crystal, method, remark, result
crystalline IrNi on amorphous HfO2 with 4.5 O/nm² between them, r²SCAN, a learned potential made the glass; this method failed its lab check, effective work function 5.377 eV
"crystalline W₃HfC₄/amorphous HfO₂, interfacial oxygen 7 nm⁻²", r²SCAN, a learned potential made the glass; this method failed its lab check, effective work function 4.092 eV
largely disordered TaZn/amorphous HfO₂, r²SCAN, a learned potential made the glass; this method failed its lab check, effective work function 3.743 eV
largely disordered Tl₃Ni/amorphous ZrO₂, r²SCAN, a learned potential made the glass; this method failed its lab check, effective work function 3.798 eV
Mo₃Tl/amorphous Al₂O₃, r²SCAN, a learned potential made the glass; this method failed a lab check: effective work function on HfO₂, effective work function 4.014 eV
Y₃Ni/amorphous HfO₂, r²SCAN, a learned potential made the glass; this method failed a lab check: effective work function on HfO₂, effective work function 3.307 eV
"crystalline Zr₃AlN₄/amorphous Al₂O₃, interfacial oxygen 7 nm⁻²", r²SCAN, a learned potential made the glass; this method failed its lab check, effective work function 4.424 eV
largely disordered HfPt on amorphous ZrO2 with 7 O/nm² between them, r²SCAN, a learned potential made the glass; this method failed its lab check, effective work function 3.772 eV
"crystalline RuW/amorphous ZrO₂, interfacial oxygen 2 nm⁻²", r²SCAN, a learned potential made the glass; this method failed its lab check, effective work function 4.184 eV
Zn₃Ta/amorphous SiO₂, r²SCAN, a learned potential made the glass, effective work function 4.157 eV; work function of the parted electrode 4.284 eV; unrelaxed work of separation 0.295 J/m²
crystalline OsTi on amorphous Al2O3 with 2 O/nm² between them, r²SCAN, a learned potential made the glass; this method failed its lab check, effective work function 4.555 eV
crystalline Mo₃Hf/amorphous HfO₂, r²SCAN, a learned potential made the glass; this method failed its lab check, effective work function 3.835 eV
Pd/amorphous Al₂O₃, r²SCAN, a learned potential made the glass; this method failed a lab check: effective work function on HfO₂, effective work function 5.032 eV
"largely disordered AlHf/amorphous HfO₂, interfacial oxygen 2 nm⁻²", r²SCAN, a learned potential made the glass; this method failed its lab check, effective work function 3.746 eV
"crystalline Ti₃Pt/amorphous Al₂O₃, interfacial oxygen 4.5 nm⁻²", r²SCAN, a learned potential made the glass; this method failed its lab check, effective work function 3.930 eV
Ti₃Au/amorphous HfSiO₄, r²SCAN, a learned potential made the glass; this method failed a lab check: effective work function on HfO₂, effective work function 4.034 eV
largely disordered Ca3Au on amorphous HfO2 with 7 O/nm² between them, r²SCAN, a learned potential made the glass; this method failed its lab check, effective work function 3.303 eV
Ti₃Be/amorphous ZrO₂, r²SCAN, a learned potential made the glass; this method failed a lab check: effective work function on HfO₂, effective work function 3.767 eV
largely disordered HfPb/amorphous HfO₂, r²SCAN, a learned potential made the glass; this method failed its lab check, effective work function 3.624 eV
largely disordered TlW/amorphous HfSiO₄, r²SCAN, a learned potential made the glass; this method failed its lab check, effective work function 4.068 eV
crystalline HfNbN₂/amorphous HfO₂, r²SCAN, a learned potential made the glass; this method failed its lab check, effective work function 4.235 eV
"crystalline Hf₃Ta/amorphous ZrO₂, interfacial oxygen 7 nm⁻²", r²SCAN, a learned potential made the glass; this method failed its lab check, effective work function 3.604 eV
largely disordered CaW on amorphous HfO2 with 2 O/nm² between them, r²SCAN, a learned potential made the glass; this method failed its lab check, effective work function 3.429 eV
"crystalline Mo₃ZrC₄/amorphous HfO₂, interfacial oxygen 7 nm⁻²", r²SCAN, a learned potential made the glass; this method failed its lab check, effective work function 4.480 eV